Simulation summary

crystal; method; remark; Allen-Feldman thermal conductivity (600 K) [W/(m K)]
amorphous Y37Si33Al30 oxynitride with 15% N; r²SCAN+rVV10; "a learned potential made the glass; this method failed its lab check; its conductivities tend to be low"; 1.06